{"formula": "Ga2Al5As7", "sg": "C2", "case": "(100) in-plane biaxial strain of -3%", "xc": "PBE", "calculated band gap [eV]": 1.2}
{"formula": "Ni3IrGe2Si2", "sg": "I4mm", "case": "uniaxial [110] strain of -2%", "xc": "PBE", "volume [Å³ per atom]": 13}
{"formula": "Ta3VN4O4", "sg": "Cm", "case": "+3% uniaxial strain along [010]", "xc": "rSCAN", "calculated smallest direct gap [eV]": 1.543}
{"formula": "AgCuAl", "sg": "P3m1", "xc": "PET-OMat-S (machine-learned potential)", "remark": "without LO-TO splitting", "highest zone-center phonon frequency [cm⁻¹]": 309}
{"formula": "PbHgSSe", "sg": "R3m", "xc": "HSE06@PBE", "calculated smallest direct gap [eV]": 1.211}
{"formula": "Nb2CN", "sg": "R-3m", "case": "(10-10) in-plane biaxial strain of +0.75%", "xc": "PET-OMat-S (machine-learned potential)", "volume [Å³ per atom]": 11}
{"formula": "Mo2Ti2CN", "sg": "Pm", "xc": "PBE", "density [g/cm³]": 7.043, "mean distance to the nearest neighbour [Å]": 2.087, "lattice constant a [Å]": 4.730, "lattice constant b [Å]": 2.975, "lattice constant c [Å]": 5.256, "β of the conventional cell [°]": 90.00}
{"formula": "Pt2GeSi", "sg": "Pmn21", "case": "-0.75% biaxial strain in the (010) plane", "xc": "PBE", "longest distance from Ge to its first shell of neighbours [Å]": 2.999, "strain normal to the (010) plane [%]": 0.913}
{"formula": "Cs2WI6", "sg": "Fm-3m", "xc": "MACE-MPA-0 (machine-learned potential)", "volume [Å³ per atom]": 47}
{"formula": "TaPtAs2Br2", "sg": "Pm", "xc": "rev-vdW-DF2", "calculated band gap [eV]": 0.0}
{"formula": "BaSrIrO4", "sg": "I4mm", "case": "(001) in-plane biaxial strain of +1.2%", "xc": "PBEsol", "volume [Å³ per atom]": 14}
{"formula": "ordered GaP0.6As0.4", "sg": "R3m", "xc": "PBE", "hole mass (harmonic mean over directions) [m_e]": 0.168}